Computed values

Within TASK, CdMn3Se2Te2 (R3m) (remark: not the ground state) is found to have a largest atomic spin magnetic moment of 4.600 μB. CoPt4 (R-3m) (parallel spins) was studied in GGA-PBEsol, where its largest atomic spin magnetic moment equals 1.947 μB, its density of states N(E) averaged over approximately E_F ± 0.4 eV equals 1.251 states/eV per atom and its degree of spin polarisation around E_F equals -19.21 %. KGdO2 (R-3m) was studied in HSE, where its largest atomic spin magnetic moment equals 6.843 μB. Within r²SCAN, Na5CoSeO2 (P4/mmm) is found to have a largest atomic spin magnetic moment of 1.846 μB.